Computed values

r²SCAN+rVV10 predicts that Ba₂La₃Zn₄ (I4/mmm) has an incompressibility of 31 GPa. hybrid DFT (HSE06) predicts that Ca2Nd2Mn2O9 (P321) has an average volume per atom of 12.5 A^3/atom. DFT (r2SCAN) gives Mg₂Ti₃O₂N₃ (I4/mmm) a shear elastic modulus of 165 GPa and a tensile modulus of 399 GPa. r²SCAN+rVV10 gives Ag₁₁GaMoAs₃Se₁₆ (Pm) an E_form of -0.14 eV/atom.